Calculated properties

When the gas-phase reaction GeMe3(NiPr2) → GeMe3(NHiPr) + propene is calculated with PBE0-D3(BJ), the imaginary frequency of the transition state (absolute value) is 914 1/cm, the C···H separation in the TS structure for the bond undergoing scission is 1.715 Å, the N···C separation in the TS structure for the bond undergoing scission is 1.561 Å and the internuclear distance of the partially formed N-H bond in the activated complex is 1.136 Å.
We ran PBEsol on fluorine at an interstitial site (F_{i}) in silicon (Si) (charge -1) and found that its F self-force constant (same in all directions) is 2.2 eV/Å².